DFT results

SG4 predicts that the (100) face of Ta3Mo8 intermetallic (space group C2/m) (thickness t = 11.3 Å) has a density of states within about 0.2 eV of the Fermi level of 0.802 states/eV per atom.
optB88-vdW predicts that beta-RbCuC2(110) (thickness t = 12.6 Å) (remark: doubtful: it includes the strain energy of another functional's geometry) has a surface energy of 0.27 J/m².